DFT results

formula	system	functional	remark	result
oxygen atom at a regular site near the amorphous Al2O3/amorphous InGaZnO4 interface	0.2 Å into the amorphous InGaZnO4 from interface 1, total charge +1, reaction: O-H → H on another O, sought towards the channel's middle	HISS	one path at one site in one model; not checked against measurements	forward barrier 0.13 eV; reverse barrier 0.39 eV; reaction energy (final less initial state) -0.26 eV
unsaturated Si bond on an Si atom bonded to one Ge, one O and one Si near the interface of HfO2/SiO2 on Si0.75Ge0.25(001) with the in-plane lattice constant of Si	0.6 Å into the Si0.75Ge0.25 from interface 1, the upper (001) face of Si0.75Ge0.25 against SiO2, total charge 0, reaction: Si-H + H′2 → Si-H′ + HH′	HSE	one path at one site in one model; an end point may not be fully relaxed; more than one step, with one saddle converged; this method missed its lab check	forward barrier 1.85 eV; reverse barrier 2.09 eV
two-Si-backed N dangling-bond trap near Si3N4 on polar-face GaN	2.7 Å into the amorphous Si3N4 from interface 1, the Ga face, (0001), of GaN against Si3N4, total charge 0, reaction: N• + H2 → N-H + H	LC-ωPBE	one path at one site in one model; the bonds that change differ from those named; the released atom ends up bonded, not free; not checked against measurements	forward barrier 0.73 eV; reverse barrier 2.36 eV; reaction energy (final less initial state) -1.63 eV
As_2O≡Ga• centre near the interface of Al2O3 on cation-terminated In0.5Ga0.5As(001)	0.5 Å into the In0.5Ga0.5As from interface 2, the lower cation-terminated (001) face of In0.5Ga0.5As against Al2O3, total charge +1, reaction: Ga-H + H on an anion → bare Ga + H2	r²SCAN	one path at one site in one model; not checked against measurements	forward barrier 0.79 eV; reverse barrier 0.28 eV; reaction energy (final less initial state) 0.51 eV
carbon dangling bond (C on a top-layer Si site, with three C neighbors) near the interface between SiO2 and the polar faces of 4H-SiC (model 4)	0.9 Å into the 4H-SiC from interface 1, the Si face, (0001), of 4H-SiC against SiO2, total charge 0, reaction: C• + HCl → C-Cl + H	RPBE	one path at one site in one model; not checked against measurements	forward barrier 1.40 eV; reverse barrier 0.05 eV; reaction energy (final less initial state) 1.35 eV
Si4O5N2 on Si(001)	Si dangling bond (backed by three Si, a model of the Pb1 centre) near the interface, 1.0 Å into the Si from interface 2, total charge 0, reaction: Si-H → bare Si + H in a nearby bond	r²SCAN	one path at one site in one model; the same calculation in HSE06 missed its lab check	forward barrier 2.42 eV
vacant O site near the interface of (001)-oriented monoclinic HfO2 on amorphous SiO2	1.5 Å into the monoclinic HfO2 from interface 1, total charge +2, reaction: H in the O vacancy + H on a nearby anion → the vacancy + H2	HSE	one path at one site in one model; not checked against measurements	forward barrier 1.67 eV; reverse barrier 0.22 eV; reaction energy (final less initial state) 1.45 eV
host-network oxygen near the interface of a-InGaZnO4 covered by a-SiO2 (model 2)	1.8 Å into the amorphous SiO2 from interface 2, total charge +1, reaction: O-H → H on another O, sought towards the channel's middle	r²SCAN	one path at one site in one model; not checked against measurements	forward barrier 0.83 eV; reverse barrier 0.05 eV; reaction energy (final less initial state) 0.78 eV
V_O near an interface of Hf0.5Zr0.5O2/SiO2/Si(001)	0.1 Å into the amorphous SiO2 from interface 2, the first interface of SiO2 with Hf0.5Zr0.5O2, total charge +1, reaction: H in the O vacancy → the vacancy + H on a nearby anion	HISS	one path at one site in one model; not checked against measurements	forward barrier 2.36 eV
oxygen vacancy near the SiO2/Si(001) interface	0.0 Å into the Si from interface 1, total charge 0, reaction: Si-Si + H2O → Si-OH + H-Si	HSE	one path at one site in one model; the bonds that change differ from those named; may include a change elsewhere in the stack; not checked against measurements	forward barrier 2.11 eV; reverse barrier 2.24 eV; reaction energy (final less initial state) -0.13 eV
an O vacancy near the interface of amorphous Al2O3 on ZnO(11-20)	0.5 Å into the amorphous Al2O3 from interface 1, total charge +1, reaction: H in the O vacancy → the vacancy + H on a nearby anion	HISS	one path at one site in one model; not checked against measurements	forward barrier 2.94 eV; reverse barrier 0.75 eV; reaction energy (final less initial state) 2.19 eV
threefold-coordinated Si with a dangling bond and three Si neighbours near the interface of SiO2 with Si0.75Ge0.25(001) pseudomorphically strained to Si	0.8 Å into the Si0.75Ge0.25 from interface 2, total charge 0, reaction: Si-H → H in one of that atom's back bonds	RPBE	one path at one site in one model; the same calculation in HSE06 missed its lab check	forward barrier 1.63 eV; reverse barrier 0.23 eV; reaction energy (final less initial state) 1.40 eV
regular Al-O bond near the interface of Al2O3 on Ge(001)	0.9 Å into the amorphous Al2O3 from interface 1, the upper (001) face of Ge against Al2O3, total charge 0, reaction: Al-O + H2 → Al-H + H-O	HISS	one path at one site in one model; not checked against measurements	forward barrier 2.24 eV; reverse barrier 0.10 eV; reaction energy (final less initial state) 2.14 eV
N vacancy near the interface of Si3N4 on the polar faces of Al0.25Ga0.75N	5.9 Å into the Al0.25Ga0.75N from interface 2, the N face, (000-1), of Al0.25Ga0.75N against Si3N4, total charge +2, reaction: H in the N vacancy → the vacancy + H on a nearby anion	HSE	one path at one site in one model; not checked against measurements	forward barrier 2.26 eV; reverse barrier 1.95 eV; reaction energy (final less initial state) 0.31 eV
unsaturated bond on a Si atom bonded to three C atoms, close to the interface of Al2O3 on 4H-SiC(0001)	0.8 Å into the 4H-SiC from interface 1, the Si face, (0001), of 4H-SiC against Al2O3, total charge 0, reaction: Si-H → bare Si + H in a nearby bond	HSE	one path at one site in one model; the bonds that change differ from those named; this method missed its lab check	forward barrier 4.21 eV; reverse barrier 0.42 eV; reaction energy (final less initial state) 3.79 eV
non-defect Si-O bond near the interface of a-SiO2 covered by a-ZrO2	1.4 Å into the amorphous SiO2 from interface 1, total charge 0, reaction: Si-O + H2 → Si-H + H-O	RPBE	one path at one site in one model; not checked against measurements	forward barrier 3.87 eV
a Ge dangling bond (backed by three Ge) near the interface of GeO2 on Ge(001)	1.5 Å into the Ge from interface 2, total charge 0, reaction: Ge• + HF → Ge-F + H	r2SCAN+rVV10	one path at one site in one model; the released atom ends up bonded, not free; more than one step, with one saddle converged; the reactants have a lower arrangement; not checked against measurements	forward barrier 1.16 eV
oxygen atom at a regular site near the amorphous HfO2/amorphous In3GaZn2O8 interface	5.5 Å into the amorphous HfO2 from interface 1, total charge +1, reaction: O-H → H on another O, sought towards the channel's middle	HSE	one path at one site in one model; not checked against measurements	forward barrier 0.31 eV
near-interface N dangling bond back-bonded to three Ga atoms in Al2O3/Al0.25Ga0.75N(0001)	1.0 Å into the Al0.25Ga0.75N from interface 2, the N face, (000-1), of Al0.25Ga0.75N against Al2O3, total charge +1, reaction: among the atoms of N-H + H on an anion, a step that breaks N-H and O-H and forms N-H and O-H	HISS	one path at one site in one model; a more direct path may be much lower; a higher saddle may be missing; more than one step, with one saddle converged; not checked against measurements	forward barrier 2.35 eV; reverse barrier 2.35 eV
vacant O site near the boundary between Al2O3 and GaN(0001)	2.7 Å into the amorphous Al2O3 from interface 1, the Ga face, (0001), of GaN against Al2O3, total charge +1, reaction: H in the O vacancy → the vacancy + H on a nearby anion	r²SCAN	one path at one site in one model; not checked against measurements	forward barrier 2.15 eV; reverse barrier 0.48 eV; reaction energy (final less initial state) 1.67 eV
O-vacancy defect near the Hf0.5Zr0.5O2(100) (orthorhombic)/Al2O3 (amorphous) interface	0.7 Å into the amorphous Al2O3 from interface 1, total charge +1, reaction: H in the O vacancy → the vacancy + H on a nearby anion	HISS	one path at one site in one model; not checked against measurements	forward barrier 3.79 eV; reverse barrier 0.42 eV; reaction energy (final less initial state) 3.37 eV
a Si dangling bond (backed by two Si and one O) near the interface of HfO2 on Si(001)	0.6 Å into the Si from interface 2, the lower (001) face of Si against HfO2, total charge 0, reaction: Si-H + H′2 → Si-H′ + HH′	r2SCAN+rVV10	one path at one site in one model; the reactants have a lower arrangement; the same calculation in HSE06 missed its lab check	forward barrier 1.65 eV
O vacancy in the near-interface region of amorphous HfO2 on a single WS2 layer	2.1 Å into the amorphous HfO2 from interface 1, total charge +1, reaction: H in the O vacancy → the vacancy + H on a nearby anion	r2SCAN+rVV10	one path at one site in one model; not checked against measurements	forward barrier 2.51 eV
a-Al2O3/a-In3GaZn2O8 interface with a nearby oxygen vacancy	1.7 Å into the amorphous In3GaZn2O8 from interface 2, total charge +2, reaction: H in the O vacancy + H on a nearby anion → the vacancy + H2	HISS	one path at one site in one model; may include a change elsewhere in the stack; not checked against measurements	forward barrier 1.58 eV
a regular Al-O bond near the interface of amorphous Al2O3 on bixbyite In2O3(001)	0.4 Å into the amorphous Al2O3 from interface 1, total charge 0, reaction: Al-O + H2O → Al-OH + H-O	HISS	one path at one site in one model; the bonds that change differ from those named; an end point may not be fully relaxed; the path dips below its start; not checked against measurements	forward barrier 1.34 eV; reaction energy (final less initial state) 0.44 eV
a regular Hf-O bond near the interface of HfO2/nitrided SiO2 on Si(001)	1.1 Å into the amorphous SiO2 from interface 2, the first interface of SiO2 with HfO2, total charge 0, reaction: Hf-O + H2 → Hf-H + H-O	HISS	one path at one site in one model; the bonds that change differ from those named; an end point may not be fully relaxed; not checked against measurements	forward barrier 2.43 eV; reverse barrier 0.85 eV; reaction energy (final less initial state) 1.58 eV
an N dangling bond (backed by three Ga) near the interface of SiO2 on the polar faces of GaN	0.8 Å into the GaN from interface 2, the N face, (000-1), of GaN against SiO2, total charge 0, reaction: N• + H2 → N-H + H	HSE	one path at one site in one model; a higher saddle may be missing; not checked against measurements	forward barrier 0.65 eV; reverse barrier 1.12 eV
regular Ga-O bond near the interface of amorphous SiO2 on β-Ga2O3(-201)	0.0 Å into the β-Ga2O3 from interface 1, total charge 0, reaction: Ga-O + H2 → Ga-H + H-O	r²SCAN	one path at one site in one model; the bonds that change differ from those named; not checked against measurements	forward barrier 0.05 eV; reverse barrier 0.98 eV; reaction energy (final less initial state) -0.93 eV
non-defect Hf-O bond near the interface of a-InGaZn4O7 covered by a-HfO2	1.7 Å into the amorphous HfO2 from interface 2, total charge 0, reaction: Hf-O + H2 → Hf-H + H-O	r²SCAN	one path at one site in one model; not checked against measurements	forward barrier 0.30 eV; reverse barrier 0.57 eV; reaction energy (final less initial state) -0.27 eV
an O vacancy near the interface of amorphous Al2O3 on amorphous InGaZn4O7	5.2 Å into the amorphous Al2O3 from interface 1, total charge +2, reaction: H in the O vacancy + H on a nearby anion → the vacancy + H2	HISS	one path at one site in one model; an end point may not be fully relaxed; may include a change elsewhere in the stack; more than one step, with one saddle converged; the reactants have a lower arrangement; not checked against measurements	forward barrier 0.00 eV
a regular Hf-O bond near the interface of amorphous HfO2 on amorphous In2O3	1.5 Å into the amorphous HfO2 from interface 2, total charge 0, reaction: among the atoms of Hf-O + H2, a step that breaks In-O, In-O, In-O, In-O, In-O, O-Hf and H-H and forms In-O, In-O, In-O, In-O, In-O, In-O, In-O, O-H and O-H	RPBE	one path at one site in one model; a more direct path may be much lower; an end point may not be fully relaxed; may include a change elsewhere in the stack; more than one step, with one saddle converged; not checked against measurements	forward barrier 0.76 eV
Si2N2O on Si(001)	Si dangling bond (backed by three Si, a centre of the Pb family) near the interface, 0.8 Å into the Si from interface 1, total charge 0, reaction: Si• + HF → Si-F + H	r2SCAN+rVV10	one path at one site in one model; the released atom ends up bonded, not free; an end point may not be fully relaxed; the path dips below its start; not checked against measurements	forward barrier 0.83 eV; reaction energy (final less initial state) -0.97 eV